| formula | symmetry | case | theory | remark | result |
|---|---|---|---|---|---|
| aqueous conversion of [Bi(C3H4N2)2(H2O)6]³⁺ (distorted dodecahedral, singlet, ligand bound by 2 ring N, protonated at ring N ×2) to [Bi(C3H4N2)2(H2O)5]³⁺ (pentagonal bipyramidal, singlet, ligand bound by 2 ring N, protonated at ring N ×2) | - | balanced by liquid water; ligand, in any protonation state: pyrazole | ωB97M-V/SMD//B3LYP-D4 with no outer waters | not checked against measurements | standard Gibbs energy change (ΔG°, 25 °C) -7.3 kJ mol⁻¹ |
| the aqueous reaction H2O2 + Mo(O)2(OH)(NHMo(O)2(OH)) → Mo(O)2(OH)(NH2) + Mo(O)2(OH)(OOH) | - | undissociated molecules at 1 mol/L in pure water, no explicit solvent | PBE0-D3(BJ)/SMD//B3LYP-D4 | checked against only a few measurements | ΔG_rxn at 25 °C -46.6 kJ mol⁻¹ |
| bare Cu(111) slab | - | one impact of a neutral 50 eV Ar atom, incident along the normal, on a line that passes 0.71 Å from Cu at the top and 1.90 Å from Cu at the top, slab at 0 K | PBEsol molecular dynamics | not checked against measurements; one trajectory, not a mean | number of bonds newly made in the slab between the atoms left, after relaxation 10 |
| amorphous InGaZnO_x (In/Ga/Zn molar ratio 4/1/1) | - | Zn atom (bonded to 4 O; 2.33 Å from the defect) at interstitial H (charge +1; as a hydroxyl; nearest metals Zn at 2.3 Å, Ga at 2.5 Å, In at 2.6 Å, In at 3.4 Å and In at 3.4 Å) | r²SCAN | not checked against measurements; a learned potential made the glass; includes a lasting rearrangement of the glass; without the cell's charged background, about 0.2 eV higher per unit of positive charge; with the core hole its sign may differ | Zn 1s binding energy shift in the initial-state approximation, relative to the Zn mean in the pristine film -0.04 eV; initial-state Zn 1s core-level binding energy shift relative to the same atom in the defect-free structure -0.17 eV |
| diamond cubic Si | Fd-3m | Te(Si)–Au(Si), in its lowest form at each charge | DD-r2SCAN | - | Ω_rel at q = 0 16.2 Å^3; lower bound over defect orientations of the formation energy change per unit tensile biaxial strain in the (001) plane, defect charge 0 -168 meV/%; largest (most positive or least negative) strain derivative of the formation energy among defect orientations, (001) biaxial tension, q = 0 -106 meV/%; lowest slope of formation energy vs. tensile strain among defect orientations, uniaxial stress along [110], charge 0 -104 meV/%; dE_f/dε for uniaxial stress ∥ [110] (ε > 0 in tension, q = 0, max. over orientations) -24 meV/% |
| clean (110) surface of molybdenum | - | band of the symmetric C-H stretch of CH3 bonded to three Mo (one mode per cell) at the reacting site before the step Me* + H* → CH4 (earlier: CH4 dissociates at a bond to H), 1.1 nm² cell | r2SCAN+rVV10 | such values missed their lab check in r2SCAN+rVV10 | harmonic frequency ω 2745 cm⁻¹; anharmonic frequency (Morse estimate) 2594 cm⁻¹; harmonic frequency ω of the deuterated analog (D for H) 1979 cm⁻¹ |
| bare m-HfO2(001) surface | - | surface Hf atom (bonded to 5 O, and to O of the adsorbate; 0.8 Å below the adsorbate-free surface's top heavy atom) beside intact adsorbed N2O, coverage 0.95 per nm² | HSE06 ΔSCF on r2SCAN+rVV10 geometries | its lab check passed, but had no case like this; the surface is metastable, as it has a lower form; its calibration, in a metal, may not carry over; less sure for a transition metal in a compound | Hf 4f7/2 BE (vs. E_vac of the adsorbate-free surface, one-point calibration to experiment) 22.19 eV |
| bare α-Al2O3(0001) | - | ordered monolayer of the thiol C7H8S (R-SH → RS* + H*, R = benzyl, H* on a surface anion), 5.11 molecules per nm², 2 per cell | rev-vdW-DF2 | - | mean count of surface attachment bonds 1 per molecule; average distance from the adsorbate's S to the surface Al atoms it is bonded to 2.21 Å |
| wurtzite AlN | - | V(N)–Ga(Al), net spin 0 μB at charge +3 and 1 μB at charge +2 | HISS | such values missed their lab check | relaxation energy in charge state +3, from the equilibrium geometry of charge state +2 1.18 eV; S (q = +3, from the q = +2 geometry) 34; ħΩ (charge +3, +3/+2 configuration coordinate) 31 meV; relaxation energy in charge state +2, from the equilibrium geometry of charge state +3 1.26 eV; S (q = +2, from the q = +3 geometry) 33; ħΩ (charge +2, +3/+2 configuration coordinate) 34 meV |
| amorphous In-Ga-Zn oxide (In:Ga:Zn = 3:2:1) | - | In atom (bonded to 6 O; 3.84 Å from the defect) at an O vacancy holding one H (charge +1; as H on metal; the missing O was bonded to 1 Ga and 3 Zn; nearest metals Ga at 1.8 Å, Zn at 2.1 Å, Zn at 2.4 Å, Zn at 2.5 Å and In at 3.2 Å) | HSE06 on r2SCAN geometries | such values missed their lab check, which had only other elements; a learned potential made the glass | ¹¹⁵In quadrupolar coupling constant C_Q 272 MHz |
| GaSb | F-43m | lattice Ga atom given an initial recoil energy, bonded to 4 Sb, 144-atom cell at 0 K, kicked along [1 1 0.17], 28° from pointing at a bonded neighbour, on a line that passes 0.5 Å from the Ga atom 4.3 Å ahead, one trajectory after a recoil of 11.9 eV | r2SCAN molecular dynamics | - | excess potential energy over the defect-free crystal at t = 657.29 fs 7.87 eV |
| adsorbate-free β-Si3N4(0001) | - | etch step F2(g) → 2 F (each on 1 Si) (F2 breaking its F-F bond), 1.50 nm² cell | r2SCAN+rVV10 | not checked against measurements; the surface is metastable, as it has a lower form | reaction energy from separated reactants to product -9.04 eV |